Calculated properties

| Formula | Symmetry | System | Functional | Remark | Result |
|---|---|---|---|---|---|
| wurtzite AlN | P63mc | Ir on Al's site, charge +2, atom: N with 1 Ir at 1.93 Å and 3 Al at 1.95 Å, 1.9 Å from the defect | HSE06 ΔSCF on r²SCAN geometries | such values missed their lab check | core-level N 1s binding-energy shift (relative to the perfect crystal) 2.25 eV |
| wurtzite gallium mononitride | - | F_i–F_i, charge -2, atom: N with 4 Ga at 1.87 to 2.05 Å, 2.5 Å from the defect | PBEsol ΔSCF on r²SCAN geometries | such values missed their lab check | core-level N 1s binding-energy shift (relative to the perfect crystal) -2.20 eV |
| bare TiN(100) surface | - | N atom (bonded to N and C, and to Ti of the surface) of intact adsorbed benzotriazole, surface coverage 0.86 nm⁻² | PBEsol ΔSCF on r²SCAN+rVV10 geometries | not checked against measurements | core-level N 1s binding-energy shift (relative to N bonded to N and C in gaseous benzotriazole, after adding the adsorbate-free surface's work function) -2.91 eV |
| hydroxylated MgO(111), with 13.1 bridging OH per nm² | - | N atom (in C6H6N; bonded to H and C, and to 3 Mg of the surface; donating 2 H bonds to O) of the adsorbed product of the step OH* + aniline → NHPh* + H2O, coverage 1.09 per nm² | r²SCAN ΔSCF on r²SCAN+rVV10 geometries | not checked against measurements; the product may have lower forms | core-level N 1s binding-energy shift (relative to N bonded to 2 H and C in gaseous aniline) -5.19 eV; initial-state part of the N 1s shift (relative to N bonded to 2 H and C in gaseous aniline) -3.33 eV; final-state (screening) part of the N 1s shift (relative to N bonded to 2 H and C in gaseous aniline) -1.86 eV |
| hydroxylated monoclinic HfO2(-111), with 2.3 terminal OH and 2.3 bridging OH per nm² | - | N atom (bonded to C and N, and to Hf of the surface) of intact adsorbed 1,2,4-triazole, coverage 0.76 per nm² | PBEsol ΔSCF on r²SCAN+rVV10 geometries | not checked against measurements | core-level N 1s binding-energy shift (relative to N bonded to C and N in gaseous triazole) -0.42 eV |
| (101) surface of α-cristobalite SiO2 with a single-silanol density of 4.9 nm⁻² | - | N atom (in C6H19AlN3; bonded to 2 C and Al) of reacted Al(NMe2)3 (turned into C6H19AlN3 (with H from the slab, on O)), surface coverage 0.61 nm⁻² | PBEsol ΔSCF on r²SCAN+rVV10 geometries | not checked against measurements; other products may be lower | core-level N 1s binding-energy shift (relative to N bonded to 2 C and Al in gaseous Al(NMe2)3) -0.19 eV |
| β-trisilicon tetranitride | P6_3/m, No. 176 | N_Si, charge +1, atom: N with 4 N at 1.51 to 1.54 Å, part of the defect | r²SCAN ΔSCF | such values missed their lab check | core-level N 1s binding-energy shift (relative to the mean over N's sites in the perfect crystal) 8.21 eV; initial-state part of the N 1s shift (relative to the mean over N's sites in the perfect crystal) 9.17 eV; final-state (screening) part of the N 1s shift (relative to the mean over N's sites in the perfect crystal) -0.96 eV |
| SiO2 on Si3N4 | - | N atom (bonded to 4 Si at 1.79 to 2.03 Å; 4.6 Å from the defect's centre; 3.0 Å into the amorphous Si3N4 from the interface) at an O vacancy (charge +2; 0.4 Å into the amorphous Si3N4 from the interface) in a stack | HSE06 ΔSCF | atoms' shifts narrowly missed their lab check; one small model of the interface | core-level N 1s binding-energy shift (relative to the mean line inside the amorphous Si3N4 without the defect) 2.24 eV |
| bare NiAl(110) surface | - | N atom (bonded to N and C, and to Al of the surface) of intact adsorbed benzotriazole, surface coverage 1.08 nm⁻² | RPBE ΔSCF on r²SCAN+rVV10 geometries | not checked against measurements | core-level N 1s binding-energy shift (relative to N bonded to N and C in gaseous benzotriazole, after adding the adsorbate-free surface's work function) -0.94 eV |
| diamond cubic elemental silicon | Fd-3m, No. 227 | Sn_Si–N_i, charge -1, atom: N with 3 Si at 1.74 to 1.76 Å, part of the defect | HSE06 ΔSCF on r²SCAN geometries | such values missed their lab check; one k-point can split like atoms by about 0.3 eV | core-level N 1s binding-energy shift (relative to N on Si's site at charge -1) -0.42 eV |
| O-precovered Ru(0001) (0.25 ML, hcp sites, 2×2) | - | N atom (bonded to 2 H and C, and to Ru of the surface; donating an H bond to O) of intact adsorbed aniline, surface coverage 0.99 nm⁻² | RPBE ΔSCF on r²SCAN+rVV10 geometries | not checked against measurements | core-level N 1s binding-energy shift (relative to N bonded to 2 H and C in gaseous aniline, after adding the adsorbate-free surface's work function) -0.22 eV |
| p(2×1)-O/Mo(110) (0.5 ML, threefold hollow) | - | N atom (in C6H18HfN3; bonded to 2 C and Hf, and to Mo of the surface) of reacted Hf(NMe2)4 (split into C6H18HfN3 (on Mo and O) and C2H6N (on Mo)), surface coverage 0.89 nm⁻² | r²SCAN ΔSCF on r²SCAN+rVV10 geometries | not checked against measurements; other products may be lower | core-level N 1s binding-energy shift (relative to N bonded to 2 C and Hf in gaseous Hf(NMe2)4, after adding the adsorbate-free surface's work function) 0.36 eV; initial-state part of the N 1s shift (relative to N bonded to 2 C and Hf in gaseous Hf(NMe2)4, after adding the adsorbate-free surface's work function) 2.54 eV; final-state (screening) part of the N 1s shift (relative to N bonded to 2 C and Hf in gaseous Hf(NMe2)4, after adding the adsorbate-free surface's work function) -2.18 eV |
| polar-oriented GaN with Si3N4 overlayers | - | N atom (bonded to 3 Si at 1.72 to 1.76 Å; 1.5 Å into the amorphous Si3N4 from the interface at the N face (000-1) of GaN) in a stack | r²SCAN ΔSCF on HSE06 geometries | atoms' shifts narrowly missed their lab check; one small model of the interface; includes this model's interface dipole | core-level N 1s binding-energy shift (relative to the mean line inside the GaN) 0.20 eV |
| wurtzite zinc monoxide | - | F_O–N_O, charge 0, atom: N with 4 Zn at 1.88 to 1.94 Å, part of the defect | r²SCAN ΔSCF | such values missed their lab check | core-level N 1s binding-energy shift (relative to N on O's site at charge -1) 0.59 eV; initial-state part of the N 1s shift (relative to N on O's site at charge -1) 0.57 eV; final-state (screening) part of the N 1s shift (relative to N on O's site at charge -1) 0.02 eV |
| a-InGaZnO4 (6.9 OH/nm²) | - | N atom (bonded to 2 C and Si; accepting an H bond from O) of intact adsorbed SiH(NMe2)3, surface coverage 0.86 nm⁻² | r²SCAN ΔSCF on r²SCAN+rVV10 geometries | not checked against measurements; one small patch, and a learned potential made the glass; the surface is metastable, as it has a lower form; at best metastable, as a reacted form is lower | core-level N 1s binding-energy shift (relative to N bonded to 2 C and Si in gaseous SiH(NMe2)3) -0.46 eV; initial-state part of the N 1s shift (relative to N bonded to 2 C and Si in gaseous SiH(NMe2)3) 0.77 eV; final-state (screening) part of the N 1s shift (relative to N bonded to 2 C and Si in gaseous SiH(NMe2)3) -1.23 eV |
| a-HfO2/a-SiO2 between TiN(001) electrodes with 1.7 extra O atoms per nm² | - | N atom (bonded to 6 Ti at 2.00 to 2.21 Å; bonded to the added Ti; in the electrode's outer plane against the amorphous HfO2) at Ti on Hf's site (2.1 Å into the amorphous HfO2 from the electrode's outer plane) in a stack | PBEsol ΔSCF on r²SCAN geometries | atoms' shifts narrowly missed their lab check; one small model of the interface; includes a wider rearrangement of the stack | core-level N 1s binding-energy shift (relative to the same atom without the defect) 0.47 eV; initial-state part of the N 1s shift (relative to the same atom without the defect) 0.37 eV; final-state (screening) part of the N 1s shift (relative to the same atom without the defect) 0.10 eV |